Calculated properties

r²SCAN, for the best-conducting or the mean polarisation gives Hf₄PdCu in P4/mmm, tetragonal (remark: above a zero of ε1 at 0.80 eV that is too damped to count) an energy ħω_pl of the lowest plasma resonance (highest-conductivity or mean polarisation) of 16.07 eV. r²SCAN, for the best-conducting or the mean polarisation predicts that Ta₃Si₂ in P4/mbm, tetragonal (remark: above a zero of ε1 at 1.37 eV that is too damped to count) has an energy ħω_pl of the lowest plasma resonance (highest-conductivity or mean polarisation) of 21.29 eV. r²SCAN, for the best-conducting or the mean polarisation gives NaFe4Sb12 in Im-3 (wavelength: 633, thickness: 10) (remark: above a zero of ε1 at 0.22 eV that is too damped to count) an energy ħω_pl of the lowest plasma resonance (highest-conductivity or mean polarisation) of 16.25 eV. r²SCAN, for the best-conducting or the mean polarisation gives TiMo in Cmmm (remark: above a zero of ε1 at 3.28 eV that is too damped to count) an energy ħω_pl of the lowest plasma resonance (highest-conductivity or mean polarisation) of 10.73 eV. r²SCAN, for the best-conducting or the mean polarisation predicts that MgHf₄N₅ in I4/m, tetragonal has an energy ħω_pl of the lowest plasma resonance (highest-conductivity or mean polarisation) of 3.04 eV. r²SCAN, for the best-conducting or the mean polarisation predicts that WSi in P4/nmm, tetragonal (remark: above a zero of ε1 at 1.02 eV that is too damped to count) has an energy ħω_pl of the lowest plasma resonance (highest-conductivity or mean polarisation) of 23.53 eV. r²SCAN, for the best-conducting or the mean polarisation predicts that BaAl₃Si in I4mm, tetragonal (remark: above a zero of ε1 at 1.44 eV that is too damped to count) has an energy ħω_pl of the lowest plasma resonance (highest-conductivity or mean polarisation) of 12.41 eV. r²SCAN, for the best-conducting or the mean polarisation predicts that MgTi₂N₃ in Immm, orthorhombic (remark: above a zero of ε1 at 1.79 eV that is too damped to count) has an energy ħω_pl of the lowest plasma resonance (highest-conductivity or mean polarisation) of 10.88 eV. PBEsol, for the best-conducting or the mean polarisation predicts that NaCd₂ in P6/mmm, hexagonal (wavelength: 633, thickness: 10) has an energy ħω_pl of the lowest plasma resonance (highest-conductivity or mean polarisation) of 7.62 eV. r²SCAN, for the best-conducting or the mean polarisation gives lacunar spinel GaNb₄Se₈ (remark: above a zero of ε1 at 0.39 eV that is too damped to count) an energy ħω_pl of the lowest plasma resonance (highest-conductivity or mean polarisation) of 20.26 eV. r²SCAN, for the best-conducting or the mean polarisation gives Pr₂NdSi₂ in P4/mbm, tetragonal (remark: above a zero of ε1 at 0.43 eV that is too damped to count) an energy ħω_pl of the lowest plasma resonance (highest-conductivity or mean polarisation) of 13.55 eV. r²SCAN, for the best-conducting or the mean polarisation gives antiperovskite Fe₃NiN (remark: above a zero of ε1 at 1.19 eV that is too damped to count) an energy ħω_pl of the lowest plasma resonance (highest-conductivity or mean polarisation) of 12.93 eV. r²SCAN, for the best-conducting or the mean polarisation gives delta-WN (remark: above a zero of ε1 at 2.69 eV that is too damped to count) an energy ħω_pl of the lowest plasma resonance (highest-conductivity or mean polarisation) of 15.24 eV. r²SCAN, for the best-conducting or the mean polarisation predicts that ordered V₅Ge₁.₅Si₁.₅ in Fmm2, orthorhombic (wavelength: 800, thickness: 10) (remark: above a zero of ε1 at 4.40 eV that is too damped to count) has an energy ħω_pl of the lowest plasma resonance (highest-conductivity or mean polarisation) of 20.59 eV. r²SCAN, for the best-conducting or the mean polarisation predicts that Pd₇Te in Fm3̄m, cubic (remark: above a zero of ε1 at 0.76 eV that is too damped to count) has an energy ħω_pl of the lowest plasma resonance (highest-conductivity or mean polarisation) of 20.56 eV. r²SCAN, for the best-conducting or the mean polarisation gives VWNi₆ in Pmm2, orthorhombic (wavelength: 633, thickness: 10) (remark: above a zero of ε1 at 0.63 eV that is too damped to count) an energy ħω_pl of the lowest plasma resonance (highest-conductivity or mean polarisation) of 15.34 eV.